When NaFeO2 (P31c) is calculated with DFT (r2SCAN), the bulk modulus is 41 GPa. We ran DFT (r2SCAN) on MgZr(BO3)2 (R-3) and found that its bulk modulus is 149 GPa.